Computed values

PBEsol gives the (100) surface of HfO2 [P42/nmc] (5.3 Å film) an E_vac − E_CBM of 2.13 eV. In the lab, HfO2 (phase not stated) shows an electron affinity of 2.7 eV.

r2SCAN predicts that a Ge atom occupying a P lattice site (site 3 of 6) in ordered Ta0.5Nb0.5P [Cm] (1 out of 18) has a N(E) within ~0.4 eV of E_F of 0.266 states/eV per atom.